## BiFGe7O15(010) surface (P1, #1)
DFT (r2SCAN) results
remark: may be polar
γ_surf: 0.82 J/m^2

## Ag3Al2V3O12 (Ia-3d), (110) surface
DFT (r2SCAN) results
γ_surf: 0.77 J/m^2

## InRu3Sc4(310) surface (P4/mmm, #123)
DFT (r2SCAN) results
γ_surf: 1.80 J/m^2

## Dy15O24Sb(40-41) surface (R3, #146)
DFT (r2SCAN) results
γ_surf: 1.01 J/m^2

## Al3La5O18Ti3(010) surface (C2/m, #12)
DFT (r2SCAN) results
γ_surf: 1.49 J/m^2

## Hf5Zr2N2 (C2/m), (20-3) surface
DFT (r2SCAN) results
γ_surf: 1.68 J/m^2

## Mg2O12Zr5(211) surface (P-1, #2)
DFT (r2SCAN) results
γ_surf: 1.11 J/m^2

## RhGeP (Pmn21), (100) surface
DFT (r2SCAN) results
γ_surf: 1.36 J/m^2